Simulation summary

At the DFT (r2SCAN) level, IrNi5 (Cm) (remark: without LO-TO splitting) shows a highest zone-center phonon of 281 cm-1. At the DFT (PBEsol) level, KLiMgO2 (C2/m) (remark: without LO-TO splitting) shows a highest zone-center phonon of 602 cm-1. According to DFT (PBEsol), Ti2TaMn3 (P4/mmm) (remark: without LO-TO splitting) has a highest zone-center phonon of 330 cm-1. At the DFT (PBEsol) level, AlAsO4 (P21) (remark: without LO-TO splitting) shows a highest zone-center phonon of 1077 cm-1.